r²SCAN+rVV10 predicts that Bi(0001) on Ta2O5(100) (B-type pentoxide structure) (remark: this method failed a lab check: a work of adhesion's change between two substrates) has an interface separation energy of 0.330 J/m², an adhesion work (no more than twice the surface energy of the metal) of 0.331 J/m² and an equilibrium wetting angle θ_eq of 86.4 degrees.